Q: What does a learned potential give for amorphous Si55Al28La17 oxide?
A: The density (d) is 3.122 g cm⁻³, the atom density is 69.59 atoms/nm³ and the mean cation coordination number is 4.552.

Q: What does r2SCAN with HSE06's shift give for amorphous Te-Ge-Se (28 at.% Ge and 10 at.% Se, balance Te) (remark: a learned potential made the glass)?
A: The refractive index at 1550 nm is 4.145.